Simulation summary

DFT (r2SCAN) predicts that an O atom (bonded to 1 In and 2 Ga; 3.42 Å from the defect) at interstitial H (charge +1; as a hydroxyl; nearest metals Ga at 2.3 Å, Ga at 2.4 Å, Ga at 2.7 Å, Ga at 3.0 Å and Ga at 3.0 Å) in amorphous indium gallium zinc oxide with an atomic ratio of In:Ga:Zn = 1:4:1 (remark: not checked against measurements; a learned potential made the glass; without the cell's charged background, about 0.2 eV higher per unit of positive charge; with the core hole its sign may differ) has a ΔE_B(O 1s, initial state) with respect to the pristine-film O average of -0.42 eV and an initial-state oxygen 1s core-electron binding energy minus that of the same atom without the defect of -0.01 eV.

PBEsol ΔSCF on HSE06 geometries gives a Hf atom (bonded to 6 O at 2.07 to 2.53 Å and 1 Hf at 3.24 Å; 1.7 Å from the defect's centre; 1.4 Å into the monoclinic HfO2 from the interface) at an O vacancy (charge 0; 0.7 Å into the monoclinic HfO2 from the interface) in a stack of monoclinic HfO2(001) film on an amorphous SiO2 substrate (remark: atoms' shifts narrowly missed their lab check; one small model of the interface; the frozen core made Hf's shifts 21% too large in test molecules) a Hf 4f core-level shift relative to the same atom in the defect-free structure of -0.37 eV, a Hf 4f initial-state shift referenced to the same atom without the defect of 0.05 eV and a core-hole screening contribution to the Hf 4f shift with respect to the same atom in the absence of the defect of -0.42 eV.

RPBE on r²SCAN geometries gives Sb diffusing by the vacancy mechanism in cubic zirconium(IV) carbide (ZrC) (space group Fm-3m) (on Zr's site, paired with a vacancy of Zr, rich limits set by the pure elements or spontaneous vacancies, ignoring other compounds) (remark: the same calculation in r2SCAN missed its lab check; a lower path may be missing; diffusion in real samples may be far faster) a diffusion activation energy at the equilibrium vacancy concentration under Zr-rich conditions of 8.91 eV and a diffusion activation energy at the equilibrium vacancy concentration under C-rich conditions of 8.03 eV.

rev-vdW-DF2 predicts that the band of the symmetric Si-C stretch of CH3 bonded to Si (one mode per cell) at the reacting site after the step SiMe3(NMe2) → SiMe3* + NMe2* on uncovered InAs(110) (1.6 nm² cell) (remark: the product may have lower forms) has an avg. bond length (stretching bonds) of 1.880 angstrom.

r²SCAN+rVV10 on rev-vdW-DF2 geometries predicts that an ordered monolayer of the carboxylic acid C11H5F17O2 (R-COOH → RCOO* + ½ H2, R = 1H,1H,2H,2H-perfluorodecyl) on pristine W(110) (2.83 molecules per nm², 1 per cell) (remark: not checked against measurements; a carboxylate has bent over, and binds through its carbon too) has a monolayer formation energy per molecule from the uncoated substrate and the vapor (negative values favorable) of -3.09 eV.

ωB97X-D3(BJ) predicts that the gas-phase proton-transfer ligand exchange between ZnCl2 and (CH3)2NNH2 forming Zn(CH3N(CH3)NH)Cl + HCl has a newly formed Zn–N bond distance in product 1 of 1.83 angstrom, a Mayer bond order of the new Zn-N bond in the first product of 1.08, a Hirshfeld atomic charge of zinc in product 1 of 0.52 e, a H–Cl internuclear separation for the new bond in the second-listed product of 1.28 angstrom and a H-Cl Mayer BO (bond formed, product 2) of 0.99.

DFT-PBEsol predicts that C on Ge's site next to Sn on Ge's site in diamond-cubic Ge (space group Fd-3m) (at the measured lattice, charge 0, C3v symmetry, local vibrational mode: the 2nd highest of 2) has a harmonic frequency calculated in the 64-atom host supercell with one k-point of 482 cm-1.

DFT (r2SCAN) gives the H–Mg complex (H_i–Mg_Hf) in ordered Hf0.5Zr0.5O2 (space group Pc) (net spin 1 μB at charge -2 and 0 μB at charge -3) (remark: one charge is never the lowest (negative U); the pair isn't bound at some charges; such energies were too low in their lab check) a vertical photoionization energy for electron emission from charge state -3 of 4.02 eV.